Calculated properties

We ran PBE on ordered RbTa$_{0.5}$Nb$_{0.5}$O$_{3}$ (Pmm2) (pressurized to 5 GPa) (remark: doubtful) and found that its hole mass (harmonic mean over directions) is 1.465 m_e.